Calculations on Ni₆As₂P (P6̄, #174) (+1.5% equibiaxial strain in (0001)) with DFT-PBEsol yield an energy relative to the unstrained cell of 3.359 meV/atom and a mean in-plane stress, positive in tension of 2.856 GPa.
Calculations on Ru₃Ir₂Co (P3̄m1, #164) (-1.5% [0001] uniaxial strain) with PET-OMat-S (machine-learned potential) yield an energy relative to the unstrained cell of 5.194 meV/atom and a uniaxial stress, positive in tension of -8.245 GPa.
Calculations on SrSn₂As₂ (R3̄m, #166) (-1.6% equibiaxial strain in (0001)) with DFT-PBEsol yield an energy relative to the unstrained cell of 4.736 meV/atom and a mean in-plane stress, positive in tension of -1.737 GPa.
Calculations on LaYO3 (C2/m) (-3% biaxial strain in the (001) plane) with SevenNet-0 (machine-learned potential) yield an energy relative to the unstrained cell of 20.95 meV/atom and a mean in-plane stress, positive in tension of -7.475 GPa.
Calculations on Hf3Ru3As2P (P-6) (+1.5% biaxial strain in the (11-20) plane) with PET-MAD-S 1.6 (machine-learned potential) yield an energy relative to the unstrained cell of 7.161 meV/atom and a mean in-plane stress, positive in tension of 4.752 GPa.
Calculations on HgIn (R3̄m, #166) (-1.5% equibiaxial strain in (0001)) with DFT-PBE (remark: doubtful) yield an energy relative to the unstrained cell of 1.260 meV/atom.
With PET-OMAD-S+D3(BJ) (machine-learned potential), we obtain for ε-InSe (P-6m2) (-0.8% biaxial strain in the (0001) plane) an energy relative to the unstrained cell of 0.921 meV/atom and a mean in-plane stress, positive in tension of -0.681 GPa.
Calculations on In4PAs2Sb (R3m) (-0.75% biaxial strain in the (0001) plane) with GFN1-xTB (tight binding) yield an energy relative to the unstrained cell of 0.802 meV/atom and a mean in-plane stress, positive in tension of -0.604 GPa.
With DFT-PBE, we obtain for Ge₂N₂O (Cmc2₁, #36) (-1.2% equibiaxial strain in (100)) an energy relative to the unstrained cell of 2.718 meV/atom and a mean in-plane stress, positive in tension of -2.173 GPa.
With DFT-PBEsol, we obtain for Pb₂ZrNbO₆ (P4mm, #99) (+1.2% equibiaxial strain in (001)) an energy relative to the unstrained cell of 2.596 meV/atom and a mean in-plane stress, positive in tension of 2.649 GPa.
Calculations on delafossite CuInO2 (R-3m) (+1.5% biaxial strain in the (11-20) plane) with DFT-PBE yield an energy relative to the unstrained cell of 4.885 meV/atom and a mean in-plane stress, positive in tension of 3.546 GPa.
With DFT-PBE, we obtain for YSc2N3 (P-3m1) (-2.4% biaxial strain in the (0001) plane) an energy relative to the unstrained cell of 20.33 meV/atom and a mean in-plane stress, positive in tension of -10.99 GPa.
With PET-MAD-S 1.6 (machine-learned potential), we obtain for Hf3ZrO8 (P-42m) (-0.5% uniaxial strain along [001]) an energy relative to the unstrained cell of 0.250 meV/atom and a uniaxial stress, positive in tension of -1.497 GPa.
With PBE+D3, we obtain for trigonal SbI₃ (+3% equibiaxial strain in (0001)) an energy relative to the unstrained cell of 7.267 meV/atom and a mean in-plane stress, positive in tension of 0.902 GPa.
With GFN1-xTB (tight binding), we obtain for CuAu-ordered Ga2PAs (P-4m2) (+1.6% biaxial strain in the (001) plane) an energy relative to the unstrained cell of 3.347 meV/atom and a mean in-plane stress, positive in tension of 1.433 GPa.
Calculations on Zn2SeTe (R3m) (-2% biaxial strain in the (0001) plane) with DFT-PBEsol yield an energy relative to the unstrained cell of 8.092 meV/atom and a mean in-plane stress, positive in tension of -2.439 GPa.
With PBE+D3(BJ), we obtain for Sn₂SSe₃ (Pm, #6) (+1.6% [001] uniaxial strain) an energy relative to the unstrained cell of 1.764 meV/atom and a uniaxial stress, positive in tension of 1.477 GPa.
Calculations on In₄AlN₅ (C2/m, #12) (+2% biaxial strain parallel to (001), zero out-of-plane strain) with GFN1-xTB (tight binding) yield an energy relative to the unstrained cell of 9.498 meV/atom and a mean in-plane stress, positive in tension of 5.241 GPa.
With MACE-MPA-0+D3(BJ) (machine-learned potential), we obtain for MnReS4 (P-1) (-2.25% uniaxial strain along [001]) an energy relative to the unstrained cell of 4.497 meV/atom and a uniaxial stress, positive in tension of -3.602 GPa.
Calculations on BaPbZr₂O₆ (Pmm2, #25) (-1.5% equibiaxial strain in (100)) with MACE-MPA-0 (machine-learned potential) yield an energy relative to the unstrained cell of 6.207 meV/atom and a mean in-plane stress, positive in tension of -4.524 GPa.
Calculations on alpha-Cr₂O₃ (+2% biaxial strain parallel to (101̄0), zero out-of-plane strain) with MACE-MPA-0 (machine-learned potential) yield an energy relative to the unstrained cell of 10.91 meV/atom and a mean in-plane stress, positive in tension of 8.046 GPa.
With DFT-PBE, we obtain for BaSrTi₂O₆ (Fm3̄m, #225) (+1.5% equibiaxial strain in (001)) an energy relative to the unstrained cell of 5.253 meV/atom and a mean in-plane stress, positive in tension of 4.569 GPa.
Calculations on Si₃CO₈ (C2, #5) (-1.5% equibiaxial strain in (001)) with MACE-MPA-0 (machine-learned potential) yield an energy relative to the unstrained cell of 1.826 meV/atom and a mean in-plane stress, positive in tension of -1.622 GPa.
With rSCAN, we obtain for LaAlH₆ (R3̄m, #166) (+0.5% equibiaxial strain in (0001)) an energy relative to the unstrained cell of -0.079 meV/atom and a mean in-plane stress, positive in tension of 0.803 GPa.
Calculations on CdZnSSe (Pmm2, #25) (+2% equibiaxial strain in (010)) with DFT-PBE yield an energy relative to the unstrained cell of 5.462 meV/atom and a mean in-plane stress, positive in tension of 1.896 GPa.
With MACE-MPA-0+D3(BJ) (machine-learned potential), we obtain for MgZn₅O₆ (P3m1, #156) (-0.8% equibiaxial strain in (101̄0)) an energy relative to the unstrained cell of 0.853 meV/atom and a mean in-plane stress, positive in tension of -1.407 GPa.
With DFT (LDA), we obtain for rutile MgF₂ (P4₂/mnm, #136) (+3% equibiaxial strain in (001)) an energy relative to the unstrained cell of 10.44 meV/atom and a mean in-plane stress, positive in tension of 5.636 GPa.
With DFT-r2SCAN, we obtain for cubic WO₃ (+2.4% equibiaxial strain in (001)) an energy relative to the unstrained cell of 31.40 meV/atom and a mean in-plane stress, positive in tension of 14.69 GPa.
With PET-OMat-S (machine-learned potential), we obtain for PtNiGeSi (Pm, #6) (-2% equibiaxial strain in (010)) an energy relative to the unstrained cell of 6.325 meV/atom and a mean in-plane stress, positive in tension of -3.487 GPa.
With MACE-MPA-0 (machine-learned potential), we obtain for TaW₃C₂N₂ (Pmm2, #25) (+2% biaxial strain parallel to (001), zero out-of-plane strain) an energy relative to the unstrained cell of 19.42 meV/atom and a mean in-plane stress, positive in tension of 14.24 GPa.
Calculations on Cu3S2Se (P-6m2) (-4.5% biaxial strain in the (0001) plane) with SevenNet-l3i5 (machine-learned potential) yield an energy relative to the unstrained cell of 47.08 meV/atom and a mean in-plane stress, positive in tension of -10.15 GPa.
Calculations on monoclinic In₂Ge₂O₇ (uniaxially strained by +2.4% along [001], zero transverse strain) with MACE-MPA-0+D3(BJ) (machine-learned potential) yield an energy relative to the unstrained cell of 4.558 meV/atom and a uniaxial stress, positive in tension of 4.539 GPa.